First-principles data

Formula; Symmetry; System; Theory; Remark; ¹⁸⁹Os anisotropic hyperfine parameter b (A_∥ = a + 2b) [MHz]
tetragonal SrTiO3; No. 140; Os substituting for Ti (OsTi), charge +2, spin 1, about C1 symmetry, nucleus: Os with 6 O at 1.87 to 1.96 Å, part of the defect and with the most spin; PBEsol on HSE06 geometries; "transition-metal guests' couplings missed their lab check; some of the distortion may be the host's own; the orbital term is left out, and may be large; the isotropic part lacks core polarization"; 33.9